Crystal; Functional; Remark; Barrier height ΦBn [eV]; Barrier height ΦBp [eV]
LaB6/diamond (111) metal-semiconductor junction; r2SCAN with HSE06 band edges; this method failed its lab check; 4.46; 0.83